crystal; symmetry; case; method; remark; result
AgNiY2; Amm2, #38; -; DFT (PBEsol); -; "density of states within about 0.2 eV of the Fermi level 0.682 states/eV per atom; mean Fermi velocity 4.082 10⁵ m/s; shear modulus (Hill average) 24.43 GPa; Young's modulus (Hill average) 66.38 GPa; Poisson's ratio (Hill average) 0.359; longitudinal speed of sound in a polycrystal 4.090 km/s"
GaInPSb; P3m1, #156; -2% biaxial strain in the (0001) plane; hybrid DFT (HSE06); -; density of states within about 0.2 eV of the Fermi level 0.074 states/eV per atom
Au3MoZn2; P4/mmm, #123; -; DFT-LDA; -; density of states within about 0.2 eV of the Fermi level 0.434 states/eV per atom
BaCuGaPd; R3m, #160; +1.5% biaxial strain in the (0001) plane; TM; -; "density of states within about 0.2 eV of the Fermi level 0.631 states/eV per atom; mean Fermi velocity 4.846 10⁵ m/s; energy relative to the unstrained cell 3.949 meV/atom; mean in-plane stress, positive in tension 2.288 GPa"
CoDySi3; I4mm, #107; on the lattice of DyIrSi3; LDA+U; -; "density of states within about 0.2 eV of the Fermi level 0.368 states/eV per atom; spin polarisation near the Fermi level -12.20 %; largest spin moment on one atom 4.911 μB"
AlMg6Sn; Amm2, #38; -; BLYP; -; density of states within about 0.2 eV of the Fermi level 0.374 states/eV per atom
IrMg4PtSi2; P-6m2, #187; -; vdW-DF-cx; -; density of states within about 0.2 eV of the Fermi level 0.159 states/eV per atom
Ge3Pb4Si; P3m1, #156; -2.25% biaxial strain in the (10-10) plane, other dimensions held; DFT (r2SCAN); -; "density of states within about 0.2 eV of the Fermi level 0.114 states/eV per atom; energy relative to the unstrained cell 10.83 meV/atom; mean in-plane stress, positive in tension -2.623 GPa"
N4VZr3; Pmm2, #25; on the lattice of Zr3TiN4; DFT (PBEsol); -; density of states within about 0.2 eV of the Fermi level 0.503 states/eV per atom
Sc3Ni2Zn; P4/mmm; -; DFT-LDA; -; density of states within about 0.2 eV of the Fermi level 0.663 states/eV per atom
Cu5SbTe2; I4/mmm, #139; -; rVV10; -; "density of states within about 0.2 eV of the Fermi level 0.406 states/eV per atom; shear modulus (Hill average) 17.75 GPa; Young's modulus (Hill average) 47.13 GPa; elastic constant C11 82.75 GPa; elastic constant C12 37.07 GPa; elastic constant C13 31.87 GPa"
SnV2; I4/mmm, #139; -2% biaxial strain in the (100) plane; r²SCAN+SOC; -; "density of states within about 0.2 eV of the Fermi level 0.601 states/eV per atom; mean Fermi velocity 3.456 10⁵ m/s; energy relative to the unstrained cell 9.440 meV/atom; mean in-plane stress, positive in tension -5.002 GPa"
CaCuNiSi2; I-4m2, #119; -; SOGGA11; -; density of states within about 0.2 eV of the Fermi level 0.553 states/eV per atom
Ti2InC; P63/mmc; +1.2% biaxial strain in the (10-10) plane; rMS-RPBEl; -; density of states within about 0.2 eV of the Fermi level 0.302 states/eV per atom
beta1-Cu3Al; Fm-3m; +2% uniaxial strain along [001], other dimensions held; DFT-LDA; -; "density of states within about 0.2 eV of the Fermi level 0.258 states/eV per atom; mean Fermi velocity 12.14 10⁵ m/s; energy relative to the unstrained cell 2.813 meV/atom; uniaxial stress, positive in tension 3.410 GPa"
AsB2NbTa2; Amm2, #38; on the lattice of Ta2NbAsP2; DFT (PBEsol); -; density of states within about 0.2 eV of the Fermi level 0.802 states/eV per atom
CuMo6Pt; Pm-3, #200; -; DFT (PBEsol); -; "density of states within about 0.2 eV of the Fermi level 0.828 states/eV per atom; shear modulus (Hill average) 110.1 GPa; Young's modulus (Hill average) 291.4 GPa; elastic constant C11 507.7 GPa; elastic constant C12 158.0 GPa; elastic constant C44 80.07 GPa"
AgAl3Y4; Pmmm, #47; on the lattice of Sc4AgAl3; DFT (PBEsol); -; density of states within about 0.2 eV of the Fermi level 0.607 states/eV per atom
AlHf4N4; I4/m, #87; on the lattice of ScHf4N4; DFT (PBEsol); -; density of states within about 0.2 eV of the Fermi level 0.498 states/eV per atom
Cu3Se2; R32, #155; on the lattice of Pd3Se2; BLYP; -; density of states within about 0.2 eV of the Fermi level 1.022 states/eV per atom
BaLa2Mg3; P4/mmm, #123; -4.5% uniaxial strain along [110], other dimensions held; OFR2; -; "density of states within about 0.2 eV of the Fermi level 0.927 states/eV per atom; energy relative to the unstrained cell 14.86 meV/atom; uniaxial stress, positive in tension -3.078 GPa"
B2 PdCu; Pm-3m; at 16 GPa; hybrid DFT (HSE06); -; "density of states within about 0.2 eV of the Fermi level 0.227 states/eV per atom; mean Fermi velocity 8.518 10⁵ m/s"
Ba2NiAgAs2; P-6m2; -; DFT (r2SCAN); -; "density of states within about 0.2 eV of the Fermi level 0.618 states/eV per atom; Drude plasma energy (in the basal plane) 3.590 eV; resistivity times mean free path, ρλ (mean over directions) 31.75 10⁻¹⁶ Ω m²; resistivity times mean free path, ρλ (in the basal plane) 21.20 10⁻¹⁶ Ω m²"
CuInNb4; I422, #97; -; WC; -; density of states within about 0.2 eV of the Fermi level 0.874 states/eV per atom
HfNZr2; P63/mmc, #194; -; HSEsol; -; density of states within about 0.2 eV of the Fermi level 0.635 states/eV per atom
TaCr; Pm-3m; -; DFT (PBEsol); -; "density of states within about 0.2 eV of the Fermi level 0.954 states/eV per atom; mean Fermi velocity 5.004 10⁵ m/s; shear modulus (Hill average) 67.12 GPa; Young's modulus (Hill average) 184.1 GPa; elastic constant C11 390.5 GPa; elastic constant C12 162.0 GPa"
Cu5Si (pentacopper silicide); R32, #155; -; mBEEF; -; density of states within about 0.2 eV of the Fermi level 0.267 states/eV per atom
S5Ti4; I4/m, #87; -; TM; -; density of states within about 0.2 eV of the Fermi level 0.684 states/eV per atom
AlGaN2Y6; Fm-3m, #225; -; DFT (r2SCAN); -; density of states within about 0.2 eV of the Fermi level 0.385 states/eV per atom
MgNb2Ru3; P4/mmm, #123; -; DFT-LDA; doubtful: the average over energy may be far from the value at the Fermi level itself, and can even change the other way; density of states within about 0.2 eV of the Fermi level 0.464 states/eV per atom
ScZr4Cd; Cmmm; -; DFT-LDA; doubtful: the average over energy may be far from the value at the Fermi level itself, and can even change the other way; density of states within about 0.2 eV of the Fermi level 1.251 states/eV per atom
FePd3Zn2; P4/mmm, #123; on the lattice of Pd3FeCu2; DFT-LDA; -; "density of states within about 0.2 eV of the Fermi level 0.770 states/eV per atom; spin polarisation near the Fermi level -61.35 %; largest spin moment on one atom 2.831 μB"